Simulation summary

Within PBEsol on HSE06 geometries, Al on La's site next to a vacancy of O in hexagonal La2O3 in P-3m1 (charge -1, spin 1/2, on the O site with 4 La at a mean 2.39 Å, about Cs symmetry) is found to have a net spin on all the Al atoms of -0.01 electrons, a net spin on all the La atoms of 0.64 electrons and a net spin on all the O atoms of 0.36 electrons. Interstitial Ta in α-Al2O3 in R-3c (charge +1, spin 1, about S6 symmetry) was studied in DD-PBE0 on HSE06 geometries, where its net spin on all the Al atoms equals 0.13 electrons, its net spin on all the O atoms equals 0.55 electrons and its net spin on all the Ta atoms equals 1.33 electrons. Within r²SCAN on HSE06 geometries, vanadium incorporated on the Al sublattice in wurtzite AlN in P63mc (charge -1, spin 3/2, about C1 symmetry) is found to have a net spin on all the Al atoms of 0.20 electrons, a net spin on all the N atoms of 0.29 electrons and a net spin on all the V atoms of 2.51 electrons. The Al-F pair (Al(Si)–F(O)) in zircon-type HfSiO4 (charge +1, spin 1/2, about C1 symmetry) was studied in PBEsol on HSE06 geometries, where its net spin on all the Al atoms equals 0.00 electrons, its net spin on all the F atoms equals 0.00 electrons, its net spin on all the Hf atoms equals -0.03 electrons, its net spin on all the O atoms equals 1.04 electrons and its net spin on all the Si atoms equals -0.01 electrons. Within HSE06, the Al-Ge pair (Al(Si)–Ge(Si)) in 4H-SiC (4H polytype, charge 0, spin 1/2, on the hexagonal site of Si and the hexagonal site of Si, about C1 symmetry) (remark: probably depends on the cell's size) is found to have a net spin on all the Al atoms of 0.02 electrons, a net spin on all the C atoms of 0.95 electrons, a net spin on all the Ge atoms of 0.01 electrons and a net spin on all the Si atoms of 0.02 electrons. Within HSE06, the Al-C pair (Al(Hf)–C(O)) in ordered Hf0.5Zr0.5O2 in Pc (polar orthorhombic phase, Hf and Zr in alternate (001) planes, charge 0, spin 1/2, on the O site with 2 Hf and 1 Zr at a mean 2.11 Å, about C1 symmetry) is found to have a net spin on all the Al atoms of 0.01 electrons, a net spin on all the C atoms of 0.75 electrons, a net spin on all the Hf atoms of 0.02 electrons, a net spin on all the O atoms of 0.20 electrons and a net spin on all the Zr atoms of 0.02 electrons. Within DD-PBE0 on HSE06 geometries, the Al-Ga pair (Al(Sn)–Ga(Sn)) in tetragonal rutile SnO2 (charge -1, spin 1/2, about Cs symmetry) is found to have a net spin on all the Al atoms of -0.01 electrons, a net spin on all the Ga atoms of -0.01 electrons, a net spin on all the O atoms of 1.02 electrons and a net spin on all the Sn atoms of -0.01 electrons. The Al-Li pair (Al(Ga)–Li(Ga)) in beta-Ga2O3 in C2/m (charge -1, spin 1/2, on the Ga site with 4 O at a mean 1.84 Å and the Ga site with 6 O at a mean 2.00 Å, about C1 symmetry) was studied in r²SCAN on HSE06 geometries, where its net spin on all the Al atoms equals 0.00 electrons, its net spin on all the Ga atoms equals -0.02 electrons, its net spin on all the Li atoms equals 0.00 electrons and its net spin on all the O atoms equals 1.02 electrons. Within DD-PBE0 on HSE06 geometries, Al on Zn's site next to Li on Zn's site in InGaZnO4 in P2/m (Ga and Zn ordered in rows, charge +1, spin 1/2, about C1 symmetry) is found to have a net spin on all the Al atoms of 0.00 electrons, a net spin on all the Ga atoms of -0.02 electrons, a net spin on all the In atoms of 0.00 electrons, a net spin on all the Li atoms of 0.00 electrons, a net spin on all the O atoms of 1.02 electrons and a net spin on all the Zn atoms of 0.00 electrons.